DFT results

According to DD-RSH-CAM, Sn incorporated on the Al sublattice (site 2 of 2) in potassium aluminum sulfide KAlS2 in C2 (1 out of 8) has a calculated energy of the lowest unoccupied state relative to the highest occupied state of 2.770 eV, a net magnetic moment of the simulation cell (spin only) of 1 μ_B and a maximum local spin moment of 0.249 μ_B.
At the DFT (r2SCAN) level, Pb incorporated on the Si sublattice in wurtz-stannite Cu2MgSiSe4 (1 out of 4) shows a calculated energy of the lowest unoccupied state relative to the highest occupied state of 0.385 eV.
At the rev-vdW-DF2 level, a neutral As-site vacancy (site 2 of 4) in Ga6NPAs4 in Cm (supercell size: 36 atoms) shows a calculated energy of the lowest unoccupied state relative to the highest occupied state of 0.000 eV.
According to hybrid DFT (HSE06), a neutral S-on-As antisite in AgCu2AsS4 in I-42m (40-atom cell) has a calculated energy of the lowest unoccupied state relative to the highest occupied state of 0.555 eV, a net magnetic moment of the simulation cell (spin only) of 1 μ_B and a maximum local spin moment of 0.132 μ_B.
At the r²SCAN+rVV10 level, a neutral Ni-site vacancy (site 1 of 2) in rhodium iron nickel oxide RhFeNi2O6 in R3 (supercell size: 40 atoms) shows a calculated energy of the lowest unoccupied state relative to the highest occupied state of 0.000 eV.
According to DFT-PBEsol, P incorporated on the S sublattice in LaAsS in Pnma (1 out of 8) (remark: doubtful: the moment doesn't fit the electron count, so bands are partly filled on this k-mesh) has a calculated energy of the lowest unoccupied state relative to the highest occupied state of 0.000 eV.
According to hybrid DFT (HSE06), In substituting for Pb (site 2 of 3) in Pb4Se3Te in Imm2 (1 in 16) has a calculated energy of the lowest unoccupied state relative to the highest occupied state of 0.000 eV.
According to HISS, WGa4 in Im-3m has a calculated energy of the lowest unoccupied state relative to the highest occupied state of 0.034 eV.
According to rVV10, W5MoS3Te9 in Cm (well-separated dopants) has a calculated energy of the lowest unoccupied state relative to the highest occupied state of 0.000 eV.
According to hybrid DFT (HSE06), Hf incorporated on the Cu sublattice in barium copper oxide BaCu2O2 in I4_1/amd (1 out of 12) has a calculated energy of the lowest unoccupied state relative to the highest occupied state of 0.000 eV.
According to DFT-PBEsol, Au incorporated on the Hg sublattice (site 1 of 4) in cadmium mercury zinc telluride CdHg4Zn3Te8 in Cm (1 out of 12) has a calculated energy of the lowest unoccupied state relative to the highest occupied state of 0.000 eV.
According to DSH, Pd incorporated on the Y sublattice (site 1 of 2) in cubic Y2O3 in Ia-3 (1 out of 16) has a calculated energy of the lowest unoccupied state relative to the highest occupied state of 4.259 eV, a net magnetic moment of the simulation cell (spin only) of 1 μ_B and a maximum local spin moment of 0.671 μ_B.
At the hybrid DFT (HSE06) level, the lanthanum iron tin oxide La2FeSnO6 in R-3 (remark: not the ground state) shows a calculated energy of the lowest unoccupied state relative to the highest occupied state of 2.993 eV and a maximum local spin moment of 3.602 μ_B.
According to DFT-PBEsol, Si incorporated on the In sublattice (site 7 of 7) in In7NP3As3 in Imm2 (1 out of 14) has a calculated energy of the lowest unoccupied state relative to the highest occupied state of 0.000 eV.
According to DFT-PBEsol, C incorporated on the N sublattice (next to 3 In, 2 Sc and 1 Y) in yttrium scandium indium nitride Y2ScInN4 in Pmm2 (1 out of 16) has a calculated energy of the lowest unoccupied state relative to the highest occupied state of 0.000 eV.
At the HISS level, Sn incorporated on the vanadium sublattice (site 1 of 2) in magnesium vanadium zirconium oxide MgV2ZrO6 in R3 (1 out of 8) shows a calculated energy of the lowest unoccupied state relative to the highest occupied state of 2.602 eV, a net magnetic moment of the simulation cell (spin only) of 15 μ_B and a maximum local spin moment of 2.347 μ_B.
At the hybrid DFT (HSE06) level, Sb incorporated on the Si sublattice in InLiSi2O6 pyroxene (1 out of 8) shows a calculated energy of the lowest unoccupied state relative to the highest occupied state of 1.878 eV, a net magnetic moment of the simulation cell (spin only) of 1 μ_B and a maximum local spin moment of 0.370 μ_B.
According to DFT-PBEsol, a neutral Ga-on-P antisite (site 3 of 4) in InGa3P2As2 in R3m (48-atom cell) (remark: doubtful: it relaxed to a cell whose proportions differ from the given one's by over 8%) has a calculated energy of the lowest unoccupied state relative to the highest occupied state of 0.000 eV.
According to OFR2, Zr incorporated on the Ta sublattice in tantalum zinc nitride Ta3Zn2N in P4_132 (1 out of 12) has a calculated energy of the lowest unoccupied state relative to the highest occupied state of 0.000 eV.
According to hybrid DFT (HSE06), Ta substituting for Pd in L12 Pd3Sn in Pm-3m (1 in 24) has a calculated energy of the lowest unoccupied state relative to the highest occupied state of 0.000 eV.
At the HSEsol level, Mo incorporated on the Ge sublattice in stannite-type HgCu2GeS4 (1 out of 5) shows a calculated energy of the lowest unoccupied state relative to the highest occupied state of 0.737 eV.
According to hybrid DFT (HSE06), the lithium magnesium ruthenium oxide Li2MgRuO4 in P2/m has a calculated energy of the lowest unoccupied state relative to the highest occupied state of 1.928 eV and a maximum local spin moment of 1.314 μ_B.
At the DFT (LDA) level, As incorporated on the Se sublattice (site 2 of 3) in Cd7Se6Te in I-4m2 (1 out of 12) shows a calculated energy of the lowest unoccupied state relative to the highest occupied state of 0.000 eV.
At the r²SCAN+rVV10 level, Bi incorporated on the Sb sublattice (site 4 of 5) in In7PAsSb5 in P1 (1 out of 10) shows a calculated energy of the lowest unoccupied state relative to the highest occupied state of 0.000 eV.
At the hybrid DFT (HSE06) level, Cl incorporated on the Te sublattice (site 2 of 2) in SnCdCu2STe3 in Cm (1 out of 12) shows a calculated energy of the lowest unoccupied state relative to the highest occupied state of 0.000 eV.
At the hybrid DFT (HSE06) level, Bi incorporated on the Cu sublattice (site 1 of 2) in β-V2Cu3O8 (1 out of 6) (remark: not the ground state) shows a calculated energy of the lowest unoccupied state relative to the highest occupied state of 0.000 eV, a net magnetic moment of the simulation cell (spin only) of 4 μ_B and a maximum local spin moment of 0.661 μ_B.
At the DFT (r2SCAN) level, Se substituting for Cl in NaO2Cl in C2/c (1 in 6) shows a calculated energy of the lowest unoccupied state relative to the highest occupied state of 1.283 eV.
According to TPSS, a neutral Bi-on-Sr antisite in intermetallic LiSrBi in Pnma (supercell size: 24 atoms) has a calculated energy of the lowest unoccupied state relative to the highest occupied state of 0.000 eV.
According to r²SCAN+rVV10, a neutral Mg-on-Pt antisite in magnesium hafnium platinum antimonide MgHfPt2Sb2 in Fdd2 (supercell size: 24 atoms) has a calculated energy of the lowest unoccupied state relative to the highest occupied state of 0.000 eV.
At the OFR2 level, Ru incorporated on the Si sublattice in hexagonal WSi2 (16.7% Ru-doped) shows a calculated energy of the lowest unoccupied state relative to the highest occupied state of 0.000 eV.
At the DFT (r2SCAN) level, the zirconium mercury sulfide ZrHgS2 in R-3m shows a calculated energy of the lowest unoccupied state relative to the highest occupied state of 0.110 eV.
At the DFT-PBEsol level, Si substituting for B (site 3 of 4) in Ga2B4As3Sb3 in P3m1 (1 in 12) shows a calculated energy of the lowest unoccupied state relative to the highest occupied state of 0.000 eV.